{"compound": "CuFeO6P2", "space_group": "R3, #146", "method": "HSE06", "remark": "doubtful: the cells may be in different spin or electronic states, so their differences needn't come from the stated change", "optical absorption threshold at 10 per micron [eV]": 1.621, "R(589 nm) [%]": 44.95, "real part of the complex refractive index at 589 nm": 2.673, "imaginary refractive index (589 nm)": 2.436, "real part of the complex refractive index at 193 nm": 1.390, "imaginary refractive index (193 nm)": 0.503}
{"compound": "BaSc2Te4O12", "space_group": "P-1", "system": "-3.6% uniaxial strain along [100]", "method": "r2SCAN", "optical absorption threshold at 10 per micron [eV]": 4.294, "R(589 nm) [%]": 11.74, "real part of the complex refractive index at 589 nm": 2.042, "imaginary refractive index (589 nm)": 0.000, "real part of the complex refractive index at 193 nm": 2.269, "imaginary refractive index (193 nm)": 1.245}
{"compound": "CHgN2", "space_group": "P21/c, #14", "system": "(001)-plane biaxial strain: -1%", "method": "DD-r2SCANH", "optical absorption threshold at 10 per micron [eV]": 4.604, "R(589 nm) [%]": 12.88, "real part of the complex refractive index at 589 nm": 2.119, "imaginary refractive index (589 nm)": 0.000, "real part of the complex refractive index at 193 nm": 2.020, "imaginary refractive index (193 nm)": 1.089}
{"compound": "Ag2CuPS4", "space_group": "I-42m, #121", "method": "HSE06", "optical absorption threshold at 10 per micron [eV]": 2.622, "R(589 nm) [%]": 27.69, "real part of the complex refractive index at 589 nm": 3.220, "imaginary refractive index (589 nm)": 0.058, "real part of the complex refractive index at 193 nm": 2.295, "imaginary refractive index (193 nm)": 1.351}
{"compound": "orthorhombic CaZrO3", "space_group": "Pnma", "system": "-0.8% uniaxial strain along [010]", "expt.": "unstrained CaZrO3 (orthorhombic perovskite, Pnma): refractive index = 2.05 (at 589 nm, least principal value)", "method": "CAM-B3LYP", "optical absorption threshold at 10 per micron [eV]": 9.147, "R(589 nm) [%]": 8.268, "real part of the complex refractive index at 589 nm": 1.807, "imaginary refractive index (589 nm)": 0.000, "real part of the complex refractive index at 193 nm": 1.980, "imaginary refractive index (193 nm)": 0.000}
{"compound": "hexagonal WSi2", "space_group": "P6222", "system": "-1% uniaxial strain along [0001]", "expt.": "unstrained WSi2 (C11b, I4/mmm): refractive index = 1.073 (single crystal, at 193.7 nm, along c, reflectivity and ellipsometry)", "method": "r2SCAN", "optical absorption threshold at 10 per micron [eV]": 1.267, "R(589 nm) [%]": 54.23, "real part of the complex refractive index at 589 nm": 5.713, "imaginary refractive index (589 nm)": 2.205, "real part of the complex refractive index at 193 nm": 2.603, "imaginary refractive index (193 nm)": 3.598}
{"compound": "Sr2ZrPbO6", "space_group": "P21/c", "method": "HSE06", "optical absorption threshold at 10 per micron [eV]": 4.451, "R(589 nm) [%]": 12.34, "real part of the complex refractive index at 589 nm": 2.083, "imaginary refractive index (589 nm)": 0.000, "real part of the complex refractive index at 193 nm": 2.282, "imaginary refractive index (193 nm)": 0.153}
{"compound": "Ga3AlSe3S", "space_group": "P3m1", "system": "at 1.5 GPa", "method": "rev-vdW-DF2", "optical absorption threshold at 10 per micron [eV]": 2.711, "R(589 nm) [%]": 29.17, "real part of the complex refractive index at 589 nm": 3.346, "imaginary refractive index (589 nm)": 0.081, "real part of the complex refractive index at 193 nm": 1.958, "imaginary refractive index (193 nm)": 2.395}
{"compound": "AlGa4InN8Y2", "space_group": "Amm2, #38", "method": "PBEsol", "optical absorption threshold at 10 per micron [eV]": 2.918, "R(589 nm) [%]": 23.43, "real part of the complex refractive index at 589 nm": 2.859, "imaginary refractive index (589 nm)": 0.211, "real part of the complex refractive index at 193 nm": 2.106, "imaginary refractive index (193 nm)": 1.761}
{"compound": "BeZn2Te3", "space_group": "Cmc21", "method": "PBEsol", "optical absorption threshold at 10 per micron [eV]": 2.796, "R(589 nm) [%]": 30.33, "real part of the complex refractive index at 589 nm": 3.451, "imaginary refractive index (589 nm)": 0.012, "real part of the complex refractive index at 193 nm": 1.270, "imaginary refractive index (193 nm)": 2.469}
{"compound": "4H-S2Sn", "system": "at 8 GPa", "expt.": "S2Sn (P-3m1) at ambient pressure: refractive index = 2.16 (along c)", "method": "DD-RSH-CAM", "optical absorption threshold at 10 per micron [eV]": 3.065, "R(589 nm) [%]": 26.15, "real part of the complex refractive index at 589 nm": 3.093, "imaginary refractive index (589 nm)": 0.001, "real part of the complex refractive index at 193 nm": 3.243, "imaginary refractive index (193 nm)": 2.028}
{"compound": "O6Sr3W", "space_group": "C2/m, #12", "method": "CAM-B3LYP", "optical absorption threshold at 10 per micron [eV]": 8.048, "R(589 nm) [%]": 8.242, "real part of the complex refractive index at 589 nm": 1.805, "imaginary refractive index (589 nm)": 0.000, "real part of the complex refractive index at 193 nm": 2.047, "imaginary refractive index (193 nm)": 0.000}